At the mBEEF level, Ni substituting for Al in Rh2O3(II)-type Al2O3 (1-in-16 replacement) (remark: doubtful: it includes the strain energy of another functional's geometry) shows a ΔE_sub of 5.76 eV.

According to DFT (r2SCAN), tetragonal La2IrPd [P4/mmm, no. 123] has a D(E) averaged from about 0.2 eV below to about 0.2 eV above EF of 0.553 states/eV per atom and an average vF of 5.287 10⁵ m/s.

At the hybrid DFT (HSE06) level, K substituting for Sr in tetragonal SrMg6Ag2 [P4/mmm, no. 123] (1-in-4 replacement) shows a D(E) averaged from about 0.4 eV below to about 0.4 eV above EF of 0.318 states/eV per atom.

According to PET-OMat-S (machine-learned potential), orthorhombic TiNb5Co6 [Immm, no. 71] has a formation energy of -0.16 eV atom⁻¹.